DFT results

## monoclinic NbWRuC$_3$ [Cm]
r2SCAN meta-GGA results
mass density: 10.90 g/cm^3
mean nearest-neighbour distance: 2.168 Å
a-axis lattice constant: 7.579 Å
cell length b: 2.927 Å
lattice parameter c: 5.831 Å
angle β between the conventional lattice vectors a and c: 103.0 °

## rhombohedral Ga$_2$Al$_5$As$_2$Sb$_5$ [R3m]
PET-OMat-S (machine-learned potential) results
bulk modulus K: 51 GPa

## As<sub>2</sub>Li<sub>2</sub>RbSc [P-3m1]
MACE-MPA-0 (machine-learned potential) results
mean atomic volume: 23.4 Å3/atom

## cubic FrCsAgTlCl$_6$ [F-43m]
PET-MAD-S 1.6 (machine-learned potential) results
remark: without LO-TO splitting
maximum zone-center phonon frequency (no LO-TO splitting): 231 cm⁻¹

## SrTaP2O8 [C2/m], +2% biaxial strain in the (001) plane, other dimensions held
r2SCAN meta-GGA results
density of states within about 0.4 eV of the Fermi energy: 0.304 states/eV per atom
elastic strain energy: 5.964 meV per atom
average in-plane normal stress (+ tensile, − compressive): 3.383 GPa

## hexagonal BaAu$_3$Ga$_2$ [P6/mmm]
DFT (PBEsol) results
bulk resistivity × MFP, basal plane: 17.10 10⁻¹⁶ Ω m²
out-of-plane (c-axis) ρλ product: 7.909 10⁻¹⁶ Ω m²
isotropic Poisson ratio (VRH): 0.355
longitudinal wave velocity of the polycrystalline aggregate: 3.248 km s⁻¹
polycrystalline shear wave velocity: 1.540 km s⁻¹
Debye temperature derived from elastic moduli: 186.6 K

## Dy2ScInO [P4/mmm]
HSE06 hybrid DFT results
total magnetic moment per atom: 2.19 μB/atom

## rhombohedral CsRbSn$_2$O$_3$ [R-3m], -2.4% (10-10) biaxial strain
PET-OMAD-S (machine-learned potential) results
mean atomic volume: 23.4 Å3/atom

## orthorhombic Sn$_4$N [Cmmm]
WC results
calculated bandgap: 0.00 eV

## monoclinic Mg$_3$TaNb$_2$N$_6$ [C2/m]
PBEsol+DMFT results
calculated bandgap: 0.00 eV

## tetragonal ZrTi$_2$CuN [P4/mmm]
r²SCAN+SOC results
E$_{form}$: -0.86 eV/atom

## cubic KBa$_2$O$_6$I [Fm-3m]
r2SCAN meta-GGA results
calculated bandgap: 3.86 eV

## monoclinic InAl$_2$GaAs$_2$Sb$_2$ [Pm], +0.75% (010) biaxial strain
PET-OMAD-S (machine-learned potential) results
mean atomic volume: 27.3 Å3/atom

## trigonal Ca$_2$Au$_3$ [P-3m1], cell parameters taken from Ca$_2$Cu$_3$
r2SCAN meta-GGA results
density of states within about 0.2 eV of the Fermi energy: 0.348 states/eV per atom
ħω_p (directional average): 3.675 eV
in-plane Drude plasma frequency: 3.814 eV
unscreened plasma frequency along c: 3.380 eV
direction-averaged ρλ: 23.39 10⁻¹⁶ Ω m²
bulk resistivity × MFP, basal plane: 22.64 10⁻¹⁶ Ω m²

## Cd3HgSe4 [P-43m]
PET-MAD-S 1.6 (machine-learned potential) results
remark: without LO-TO splitting
maximum zone-center phonon frequency (no LO-TO splitting): 176 cm⁻¹

## orthorhombic SiCl$_3$Br [Pmn2$_1$]
TASK results
calculated bandgap: 6.85 eV

## orthorhombic Au$_4$CuSn [Cmmm]
SCAN results
density of states within about 0.2 eV of the Fermi energy: 0.296 states/eV per atom

## orthorhombic AgBSSe [I2$_1$2$_1$2$_1$]
r2SCAN meta-GGA results
mean electronic dielectric constant ε$_∞$: 7.663
static refractive index n(0) averaged over directions: 2.768

## cubic Mg$_2$NiCu [Fm-3m]
vdW-DF2 results
wavenumber of the lowest-lying optical phonon at the Brillouin zone centre (negative if imaginary): 127.7 cm⁻¹

## orthorhombic TiGeO$_4$ [Cmmm], -0.75% [001] uniaxial strain
rMS-RPBEl results
calculated direct gap E$_g$,dir: 1.579 eV

## tetragonal HfPtCuSi$_2$ [I-4m2]
r²SCAN+rVV10 results
mean atomic volume: 14.8 Å3/atom

## orthorhombic Mg$_2$Zn$_2$S$_3$Te [Amm2]
DFT-LDA results
m$_h$* (harmonic average over directions): 0.400 m0

## hexagonal cobalt carbodiimide (CoCN$_2$) [P6$_3$/mmc], -3% (0001) biaxial strain
PBEsol+DMFT results
calculated bandgap: 0.00 eV

## tetragonal Cu$_3$SbTe$_4$ [I-42m]
PET-OMAD-S (machine-learned potential) results
bulk modulus K: 55 GPa

## trigonal SrMgCd$_2$Zn$_2$ [P-3m1]
HSE06 hybrid DFT results
calculated bandgap: 0.00 eV

## tetragonal KAuS$_2$ [P4/mbm]
DFT (PBEsol) results
E$_{form}$: -0.61 eV/atom

## tetragonal Cs$_2$Li$_4$Br$_5$Cl [I-42m], P = 1.5 GPa
DFT (PBEsol) results
mean atomic volume: 26.3 Å3/atom

## cubic V$_6$PdSb [Pm-3]
MACE-MPA-0 (machine-learned potential) results
longitudinal wave velocity of the polycrystalline aggregate: 5.240 km s⁻¹
polycrystalline shear wave velocity: 2.655 km s⁻¹
Debye temperature derived from elastic moduli: 364.3 K

## ScRhNiLi [F-43m]
DFT (PBEsol) results
mean atomic volume: 13.7 Å3/atom

## tetragonal strontium aluminum niobate (Sr$_2$AlNbO$_6$) [I4/m]
PET-OMAD-S (machine-learned potential) results
mean atomic volume: 11.7 Å3/atom

## orthorhombic La$_2$PdPt [Amm2]
DFT (PBEsol) results
isotropic Poisson ratio (VRH): 0.382
longitudinal wave velocity of the polycrystalline aggregate: 3.394 km s⁻¹
polycrystalline shear wave velocity: 1.484 km s⁻¹
Debye temperature derived from elastic moduli: 171.9 K

## orthorhombic silicon carbide (SiC) [Imm2]
r2SCAN meta-GGA results
calculated bandgap: 0.81 eV
experiment: SiC (6H, P63mc): band gap = 3.02 eV (indirect)